DFT results

| formula | symmetry | theory | formation enthalpy [eV per atom] |
|---|---|---|---|
| RaBa3(PF6)8 | Amm2, no. 38 | HSE06+D3 | -3.07 |
| Co5Ir | R-3m, no. 166 | r²SCAN | 0.07 |